DFT results

Compound, Symmetry, Case, Method, Result
La₂Sc₃P₄As, #44, -, r²SCAN, lowest optical phonon at the zone centre (negative if imaginary) 59.11 cm⁻¹
orthorhombic YInO₃, -, +0.8% biaxial strain in the (010) plane, PBEsol, lowest optical phonon at the zone centre (negative if imaginary) -36.79 cm⁻¹; mean electronic relative permittivity 4.688; long-wavelength refractive index (mean over directions) 2.165